{"compound": "Ag7PdF12", "space_group": "R-3", "method": "r²SCAN", "palladium site moment [μB]": -0.03}
{"compound": "Fe4Ni7Ir", "space_group": "#2", "method": "r²SCAN", "iridium site moment [μB]": 0.60}
{"compound": "Ba6EuCl2F12", "space_group": "P-6", "method": "r²SCAN", "europium site moment [μB]": 6.73}
{"compound": "LiCdZnF6", "space_group": "#102", "method": "r²SCAN", "cadmium site moment [μB]": 0.10, "zinc site moment [μB]": 0.20}
{"compound": "ScHf4Co5", "space_group": "#123", "method": "r²SCAN", "scandium site moment [μB]": -0.27}
{"compound": "CdCrO3", "space_group": "#2", "method": "r2SCAN+U", "chromium site moment [μB]": 1.72}
{"compound": "BaAuPuS3", "space_group": "Cmcm", "method": "r²SCAN", "plutonium site moment [μB]": 4.77}
{"compound": "Cs3KTc2O8", "space_group": "#12", "method": "r²SCAN", "technetium site moment [μB]": 0.41}
{"compound": "Li4TiF7", "space_group": "#44", "method": "r2SCAN+U", "titanium site moment [μB]": 0.74}
{"compound": "Am3AsSe2", "space_group": "Immm", "method": "r2SCAN+rVV10", "arsenic site moment [μB]": -0.20, "selenium site moment [μB]": -0.11}
{"compound": "Ra2YbNbO6", "space_group": "Fm-3m", "method": "r²SCAN", "ytterbium site moment [μB]": 0.93}
{"compound": "Ti4VMn", "space_group": "#12", "method": "r²SCAN", "vanadium site moment [μB]": 1.49, "manganese site moment [μB]": -3.34}
{"compound": "Rb2UBr5F", "space_group": "Cm", "method": "r2SCAN+U", "uranium site moment [μB]": 1.61}
{"compound": "La2Ni", "space_group": "#12", "method": "r²SCAN", "nickel site moment [μB]": 0.08}
{"compound": "KEuCu2F8", "space_group": "I422", "method": "r²SCAN", "europium site moment [μB]": 5.96, "copper site moment [μB]": 0.75, "fluorine site moment [μB]": 0.05}
{"compound": "Mg2Cr2O7", "space_group": "#12", "method": "r2SCAN+U", "chromium site moment [μB]": 0.90}
{"compound": "Mg2ScUO6", "space_group": "R3", "method": "r2SCAN+U", "uranium site moment [μB]": 0.91}
{"compound": "ScUF6", "space_group": "#225", "method": "r2SCAN+U", "uranium site moment [μB]": 2.49}
{"compound": "Hf2Mn3Ni", "space_group": "R-3m", "method": "r²SCAN", "hafnium site moment [μB]": -0.65, "manganese site moment [μB]": 3.13, "nickel site moment [μB]": 0.62}
{"compound": "Na3VCl6", "space_group": "#5", "method": "r2SCAN+U+rVV10", "vanadium site moment [μB]": 1.76}
{"compound": "WNi5Rh6", "space_group": "#12", "method": "r²SCAN", "tungsten site moment [μB]": -0.19}
{"compound": "Sc4HfCo5", "space_group": "#123", "method": "r²SCAN", "hafnium site moment [μB]": -0.26}
{"compound": "Ir2NiSi", "space_group": "#140", "method": "r²SCAN", "iridium site moment [μB]": 0.09, "nickel site moment [μB]": 0.40}
{"compound": "EuSnSi3O9", "space_group": "#188", "method": "r²SCAN", "europium site moment [μB]": 6.82}